Formula, Symmetry, Case, Method, Remark, Result
the gas-phase dissociative electron attachment e⁻ + isoprene → CH3CCH2 + C2H3⁻, -, "parent molecule: 2-methyl-1,3-butadiene", r²SCAN-D4//ωB97X-D3(BJ), not checked against measurements, thermochemical threshold energy at 0 K 3.98 eV
N2H4* → 2 NH2* on F-precovered Mo(110) (10.7 F/nm²), -, in-plane cell area 1.12 nm², RPBE//rev-vdW-DF2, the layer has a lower arrangement that the search missed; any barrier to entering the layer is left out, energy of the transition state relative to the gas-phase reactant -0.47 eV
β-Ga2O3 (space group C2/m) doped with 9.5×10²⁰ cm⁻³ Ta substituting for 2.5% of the Ga, -, "neutral dopants periodically arranged on sites with 6-fold oxygen coordination, undoped lattice constants from r2SCAN, SOC omitted", TASK on r²SCAN geometries, the same calculation in HSE06 missed its lab check, calculated change in the band gap (undoped host with as many electrons in jellium) -0.034 eV; rise of the absorption edge (undoped host with as many electrons in jellium) 0.953 eV; optical effective mass (undoped host with as many electrons in jellium) 0.437 m_e; unscreened plasma energy (undoped host with as many electrons in jellium) 1.73 eV
gaseous ZnFBr, -, name: bromofluorozinc, ωB97M-V without VV10//ωB97X-D3(BJ), -, dipole moment 0.95 D
HCN adsorbed on hydroxylated α-Al2O3(0001) with 15.3 × 10¹⁴ bridging OH per cm², -, "molecular adsorption, coverage 0.73 nm⁻²", r²SCAN+rVV10, -, net Bader charge on the adsorbate -0.04 e; vacuum level shift on adsorption 0.78 eV
Sc3MgRu2, P4/mmm, "monocrystalline with (100) top facet, current flow in the plane of that facet and normal to [010], zero surface specularity", r²SCAN + a Boltzmann size-effect model, not checked against measurements; its bulk resistivity comes from a calculation that missed its lab check, thin-film resistivity at 295 K (5 nm thick) 14.4 μΩ cm; thin-film resistivity at 295 K (10 nm thick) 12.5 μΩ cm; thin-film resistivity at 295 K (20 nm thick) 11.5 μΩ cm
unimolecular gas-phase decomposition of WO(NH2)2 to WO(NH2) + NH2, -, -, ωB97M-V//ωB97X-D3(BJ), not checked against measurements, bond dissociation energy at 0 K 4.66 eV
Ag, Fm-3m, W on Ag's site, GGA-PBEsol, -, local moment on the solute 1.0 μB; change in the total moment from the defect 1.5 μB